First-principles data

With PBEsol, we obtain for an Au atom occupying a Pd lattice site (Au_Pd) in MnCo4Pd [P2/m] (1 in 6) a density of states within about 0.4 eV of the Fermi level of 1.036 states/eV per atom, a spin polarisation near the Fermi level of -37.15 %, a net spin moment of the cell of 60.56 μB and a largest spin moment on one atom of 3.022 μB. With TM, we obtain for a Zr atom occupying a Sc lattice site (Zr_Sc) (4-fold site) in Sc8CS4 [R-3m] (3.12% Zr) a density of states within about 0.4 eV of the Fermi level of 0.568 states/eV per atom. Calculations on a (11-20) slab of SrIn2SnO6 (about 11 Å thick (on the ordered crystal's own axes), with Se for the outermost O) with PBEsol yield an electron affinity of 4.7 eV. With OFR2, we obtain for a neutral vacant N site (Va_N) (next to 5 Mo and 1 V) in Ti2VMo5N4 [Pmm2] (24-atom cell) a density of states within about 0.4 eV of the Fermi level of 0.580 states/eV per atom. Calculations on Pb4SnTe5 (100) [I4/mmm] (9.1 Å film) with MACE-MPA-0 (machine-learned potential) yield a surface energy of 0.2 J/m². Calculations on TaNb4Se2S2 (001) [C2/m] (6.9 Å film) with r2SCAN yield a work function of 3.5 eV. Calculations on a Ga atom occupying a Zn lattice site (Ga_Zn) in Sc4AgZn2In [R-3m] (1 in 8) with PBEsol yield a density of states within about 0.4 eV of the Fermi level of 0.860 states/eV per atom. With LDA, we obtain for BaZn2Ge2O7 [Cmcm] a calculated band gap of 2.8 eV. Calculations on P substituting for Se in Sc4As3Se [Pm-3m] (1 in 4) with PBEsol yield a density of states within about 0.4 eV of the Fermi level of 0.241 states/eV per atom. Calculations on a Pb atom occupying a Cu lattice site (Pb_Cu) in CuInSSe [I2_12_12_1] (1 in 8) with PBEsol yield a substitution energy of 1.4 eV. With r2SCAN, we obtain for a Ta atom occupying a vanadium lattice site (Ta_V) in Rb2VCl5Br [I4mm] (1 in 4) a lattice constant a of 7.133 Å, a lattice constant c of 10.19 Å, a mean distance from the doped site to its 6 nearest neighbours of 2.387 Å and a change in volume per atom of 2.342 %. With BEEF-vdW, we obtain for a Ti atom occupying a Sc lattice site (Ti_Sc) in ScZnGaAl [Pmmm] (1 in 8) a density of states within about 0.4 eV of the Fermi level of 0.325 states/eV per atom. Calculations on FeCo2Ni [P4mm] with r2SCAN yield a density of states within about 0.2 eV of the Fermi level of 0.655 states/eV per atom, a mean Fermi velocity of 4.217 10⁵ m/s, a spin polarisation near the Fermi level of -62.84 % and a largest spin moment on one atom of 2.830 μB. Calculations on a Sb atom occupying a Zn lattice site (Sb_Zn) in Ti2ZnN [P6_3/mmc] (1 in 8) with PET-MAD-S 1.6 (machine-learned potential) yield a substitution energy of -0.8 eV. With r2SCAN, we obtain for a Cd atom occupying a Cu lattice site (Cd_Cu) (site 2 of 3) in ScCu2InO4 [C2/m] (1 in 8) a lattice constant a of 11.73 Å, a lattice constant b of 3.265 Å, a lattice constant c of 11.37 Å, a mean distance from the doped site to its 2 nearest neighbours of 2.137 Å and a change in volume per atom of 1.659 %. Calculations on VIr2Zn (110) [P4/mmm] (3.9 Å film) with PBEsol yield a surface energy of 2.8 J/m². With r2SCAN, we obtain for SrMgSn (001) [Pnma] (17.5 Å film) an ionization potential of 2.4 eV. With PBEsol, we obtain for a neutral Cl vacancy in CsAgBr2Cl [I4/mmm] (30-atom cell) a mean outward shift of the defect site's first shell of neighbours of 0.171 Å and a largest shift of a host atom of 0.384 Å. With MS-B86bl, we obtain for neutral antisite Mo on the Ti sublattice (Mo_Ti) in TiMo2TaSi4 [Pmm2] (32-atom cell, from the pure elements) (remark: doubtful: it includes the strain energy of another functional's geometry) a defect formation energy of 1.0 eV. Calculations on V3WCo4Ge4 [Pm] with r2SCAN yield a volume of 13 Å³ per atom. With r2SCAN, we obtain for neutral antisite Mg on the In sublattice (Mg_In) (site 2 of 2) in MgIn2SnO6 [R3] (40-atom cell) a net spin moment of the cell of 1 μB and a largest spin moment on one atom of 0.079 μB. With r²SCAN+D3(BJ), we obtain for Mo3Zn2N [P4_132] a volume of 13 Å³ per atom. Calculations on ordered HfNbSe0.5S1.5Te2 [P1] with r²SCAN+D3(BJ) yield a volume of 25 Å³ per atom. With HSE06, we obtain for Bi2InFeO6 [R3] a calculated widest gap near the Fermi level of 3.180 eV, a calculated gap between filled and empty levels of 3.180 eV and a largest spin moment on one atom of 4.195 μB. Calculations on a 2D form of ZrV2Te6 [C2/m] (1 layer) with rVV10 yield a calculated band gap of 0.0 eV. With rSCAN, we obtain for Al2GeS (110) [I-42d] (9.9 Å film) a calculated smallest direct gap of 0.790 eV. With LDA, we obtain for Y2SiS [I41/amd] (remark: doubtful: it includes the strain energy of another functional's geometry) an energy of formation of -1.5 eV per atom. Calculations on the (100) surface of BaZnTiSe4 [P4/nbm] (16.3 Å film) with BEEF-vdW yield an ionization potential of 6.1 eV. With DSH, we obtain for a P atom occupying an O lattice site (P_O) (3-fold site) in Bi12SnO20 [I23] (1 in 20) a calculated gap between filled and empty levels of 1.710 eV, a net spin moment of the cell of 1 μB and a largest spin moment on one atom of 0.587 μB. With HISS, we obtain for Cs2CaClI3 (100) [Immm] (10.7 Å film) a calculated smallest direct gap of 5.220 eV. With r2SCAN, we obtain for a neutral Te vacancy (site 2 of 3) in Mg2Zn2STe3 [Pm] (32-atom cell) a mean outward shift of the defect site's first shell of neighbours of -0.243 Å and a largest shift of a host atom of 0.899 Å. Calculations on the (110) surface of TaPt4 [I4/m] (13.3 Å film) with PET-MAD-S 1.6 (machine-learned potential) yield a surface energy of 2.3 J/m².